Simulation summary

r2SCAN meta-GGA predicts that Cu₂Se (Cmcm, orthorhombic) (lattice fixed to that of Cu₂S) has a density of states within about 0.2 eV of the Fermi level of 0.055 states/eV per atom.
GGA-PBE predicts that cubic Laves phase HfW₂ (+3% strain along [111], no Poisson relaxation) has a density of states within about 0.2 eV of the Fermi level of 0.434 states/eV per atom, an energy relative to the unstrained cell of 17.46 meV/atom and a uniaxial stress, positive in tension of 10.06 GPa.
HSE06@PBE gives B₂Ba₂HgO₆ (R-3m, rhombohedral) (under an applied pressure of 4 GPa) a computed band gap of 3.39 eV.
GGA-PBEsol predicts that HgSSeZn (P3m1, trigonal) (+0.5% equibiaxial strain in (11-20)) has a lattice constant a of 4.033 Å, a lattice constant c of 6.819 Å, a density of 6.551 g/cm³, a mean distance to the nearest neighbour of 2.444 Å, a shortest distance from S to its first shell of neighbours of 2.410 Å and a longest distance from S to its first shell of neighbours of 2.510 Å.
MACE-MPA-0 (machine-learned potential) predicts that Si₈TaTi₆Zr (Pmm2, orthorhombic) has a volume of 15.2 Å³ per atom.
DFT-LDA gives Ga₂SSe₃Tl₂ (P3m1, trigonal) (remark: doubtful: it includes the strain energy of another functional's geometry) an energy of formation of -0.33 eV per atom.
r2SCAN meta-GGA predicts that In₈SSe₆W (P3m1, trigonal) has a density of states within about 0.4 eV of the Fermi level of 0.278 states/eV per atom.
PBE0@PBE predicts that Al₄SSe₃ (P3m1, trigonal) (lattice fixed to that of Ga₄Se₃S) has a computed smallest direct gap of 3.450 eV.